Calculations on a germanium-on-zirconium substitution complexed with a niobium-on-zirconium substitution in baddeleyite (ZrO<sub>2</sub>) (charge 0, spin 1/2, about C1 symmetry, nucleus: Zr with 7 O at 2.05 to 2.28 Å, 3.65 Å from the atom with the most spin) with HSE (remark: hardly checked against measurements for such a metal; this charge is never the stable one; the isotropic part is numerically unsure by about 3 MHz; the isotropic part lacks core polarization) yield a smallest-magnitude principal value of the ⁹¹Zr hyperfine tensor of -5.45 MHz, an A(⁹¹Zr) principal value (middle in magnitude) of -6.07 MHz and a ⁹¹Zr hyperfine interaction tensor eigenvalue of greatest magnitude of -10.1 MHz.

Calculations on La on Zr's site next to La on Zr's site in HfZrO4 (Pc) (polar orthorhombic phase, Hf and Zr in alternate (001) planes, charge -1, spin 1/2, about C1 symmetry, nucleus: Zr with 7 O at 2.02 to 2.28 Å, 2.12 Å from the atom with the most spin) with HSE (remark: this charge is never the stable one; the isotropic part is numerically unsure by about 3 MHz; the isotropic part lacks core polarization) yield a smallest-magnitude principal value of the ⁹¹Zr hyperfine tensor of 14.3 MHz, an A(⁹¹Zr) principal value (middle in magnitude) of 15.8 MHz and a ⁹¹Zr hyperfine interaction tensor eigenvalue of greatest magnitude of 16.9 MHz.